AM05 predicts that a neutral Li vacancy (next to 1 As, 4 Li and 3 Sb) in ordered Li3Sb0.5As0.5 [R-3m, no. 166] (32-atom host supercell) (remark: doubtful) has a total spin moment ms of the cell of 0.000 μB and a largest single-site spin moment (m_max) of 0.000 μB. GGA-PBE gives the (11-20) facet of Cd1 Pb1 S1 Se1 [P3m1, no. 156] (8.1 Å thin film) an E_vac − E_VBM of 5.38 eV. MACE-MPA-0 (machine-learned potential) gives a neutral Se vacancy (site 2 of 6) in mercury zinc selenide HgZn5Se6 [Pm, no. 6] (24-atom host supercell, chemical potentials taken from the elemental phases) a defect formation energy of 3.60 eV. HSE06@PBE gives ordered AlAs0.75Sb0.25 [Cm, no. 8] a computed VBM–CBM gap of 1.62 eV.